Computed values

single interstitial Sn atom in a-Ti42C17N41, initial guess: largest voids, structure relaxed, mean across sites by PBEsol on r²SCAN geometries (remark: the same calculation in r2SCAN missed its lab check; a learned potential made the glass; some hops end in hardly any well; the glass settled further at some sites; single hops understate the barrier to diffusion) => activation energy of the lowest-barrier elementary jump 1.47 eV, E_sol at the saddle point of the easiest hop, referenced to bulk Sn 2.23 eV